When neutral O in an interstitial position in PbFCl-type CaFBr (24-atom supercell, referenced to the pure elements) is calculated with DFT (LDA) (remark: doubtful: it includes the strain energy of another functional's geometry), the E_form is 0.0 eV.
We ran WC on a neutral Zn vacancy in ordered Cd₀.₅Zn₀.₅Se (P4̄m2) (+3% biaxial (001) strain, 32-atom supercell, elemental reference states) (remark: doubtful: it includes the strain energy of another functional's geometry) and found that its E_form is 3.1 eV.